Simulation summary

PdC₁₀N₂H₈I₂Cl₂ in No. 2; HSE06; calculated least direct gap 3.64 eV; calculated band gap with spin-orbit coupling 3.62 eV; calculated least direct gap with spin-orbit coupling 3.62 eV
CsPt(SO4)2 in P-1; HSE06; calculated least direct gap 1.82 eV